Crystal & Space group & Theory & Result \\
\hline
Hf5Zr2Co2Pd & P4/mbm & r²SCAN & shortest Hf–Co bond length 2.52 Å; shortest Hf–Pd bond length 2.86 Å; shortest Zr–Co bond length 2.96 Å \\
CsRbZnSn & P2_1/m, #11 & r²SCAN & shortest Zn–Sn bond length 2.58 Å; shortest Rb–Sn bond length 3.84 Å; shortest Cs–Zn bond length 3.87 Å \\
NiSe2Br & C2/m, #12 & r²SCAN+rVV10 & shortest Ni–Se bond length 2.32 Å; shortest Ni–Br bond length 2.35 Å; Se–Se nearest-neighbor distance 2.38 Å \\
Mg3Ir8B6 & Fmmm & r²SCAN & shortest Ir–B bond length 2.09 Å; shortest Mg–B bond length 2.92 Å; Mg–Mg nearest-neighbor distance 2.93 Å \\
Rh2Zn3 & P4/m, #83 & r²SCAN & shortest Rh–Zn bond length 2.53 Å; Zn–Zn nearest-neighbor distance 2.70 Å \\
Sr2TmWO6 & C2/m, #12 & r²SCAN+U & shortest W–O bond length 1.92 Å; shortest Tm–O bond length 2.18 Å; shortest Sr–O bond length 2.54 Å \\
Cu(NO3)2·6H2O & P-1, #2 & r²SCAN+U+rVV10 & shortest H–O bond length 0.97 Å; shortest N–O bond length 1.24 Å; shortest Cu–O bond length 1.96 Å \\
YCrIn5 & P4/mmm, #123 & r²SCAN & shortest Cr–In bond length 2.81 Å; In–In nearest-neighbor distance 3.08 Å; shortest Y–In bond length 3.25 Å \\
CsZnInCl4 & P2_1/m, #11 & r²SCAN+rVV10 & shortest Zn–Cl bond length 2.24 Å; shortest In–Cl bond length 2.96 Å; shortest Cs–Cl bond length 3.39 Å \\
Ni3Pd3S8 & R-3m, #166 & r²SCAN & shortest Ni–S bond length 2.29 Å; shortest Pd–S bond length 2.33 Å \\
Zr2Fe3Al & R-3m & r²SCAN & Fe–Fe nearest-neighbor distance 2.52 Å; shortest Fe–Al bond length 2.55 Å; shortest Zr–Fe bond length 2.95 Å \\
Bi3AlMo2O12 & C2/c, #15 & r²SCAN & shortest Mo–O bond length 1.75 Å; shortest Al–O bond length 1.79 Å; shortest Bi–O bond length 2.22 Å \\
Na2HgMnI6 & R3, #146 & r²SCAN+U+rVV10 & shortest Mn–I bond length 2.92 Å; shortest Hg–I bond length 3.01 Å; shortest Na–I bond length 3.12 Å \\
K3Te2S & P-62m, #189 & r²SCAN+rVV10 & S–S nearest-neighbor distance 2.14 Å; Te–Te nearest-neighbor distance 2.80 Å; shortest K–S bond length 3.17 Å \\
Ca2RhPtN & P4/mmm, #123 & r²SCAN & shortest Rh–N bond length 1.86 Å; shortest Ca–N bond length 2.48 Å; shortest Ca–Pt bond length 3.10 Å \\
LaAuIn3 & I4mm & r²SCAN & shortest Au–In bond length 2.64 Å; shortest La–In bond length 3.47 Å \\